DFT results

amorphous InGaZnO4, O atom (bonded to 2 In, 1 Ga and 1 Zn; 2.86 Å from the defect) at an O vacancy holding one H (charge -1; as H on metal; the missing O was bonded to 2 Ga and 1 Zn; nearest metals Ga at 1.9 Å, Zn at 2.1 Å, Ga at 2.7 Å, Ga at 3.1 Å and Zn at 3.4 Å) by HSE06 on r2SCAN geometries (remark: such values missed their lab check; a learned potential made the glass; it may ionize in a larger cell; metals trap two of the electrons, and in HSE06 such forms are almost never as stable as charge +1) => quadrupole coupling C_Q of ¹⁷O 2.49 MHz